Calculated properties

α-cristobalite SiO2(101) slab bearing 4.9 single silanols (≡Si-OH) per square nanometer of surface, band of the bend of OH bonded to Hf and Si (one mode per cell) at the reacting site after the step Hf-O-H* + Ti(OMe)4 → Hf-O-Ti(OMe)3* + MeOH (earlier: HfCl4 binds at O-H and loses Cl as HCl, then H2O replaces the grafted group's Cl with OH, releasing HCl (three times)), cell covering 1.6 square nanometres
functional: DFT (PBEsol)
remark: not checked against measurements; the product may have lower forms
infrared intensity per cell for polarization perpendicular to the surface: 20 km/mol